Simulation summary

HISS gives hexagonal MoNb₂N₃ [P6₃/mmc, #194] an average DOS within approximately ±0.4 eV of the Fermi level of 0.293 states/eV per atom. LDA predicts that monoclinic Ba₃LaO₄ [C2/m, #12] has an average DOS within approximately ±0.4 eV of the Fermi level of 0.235 states/eV per atom. GGA-PBEsol predicts that hexagonal Ba₃SrGa₄Si₄ [P6̄m2, #187] (-0.75% uniaxial strain along [0001]) has an average DOS within approximately ±0.4 eV of the Fermi level of 0.458 states/eV per atom, an E_strain of 0.324 meV per atom and a uniaxial stress σ (positive in tension) of -0.575 GPa. r2SCAN+SOC gives monoclinic Hf₂Ti₄CN₃ [C2, #5] an average DOS within approximately ±0.4 eV of the Fermi level of 0.360 states/eV per atom and an E_mix (ref. HfTi₂N₂ and HfTi₂C₂, both Immm) of -22.04 meV per atom.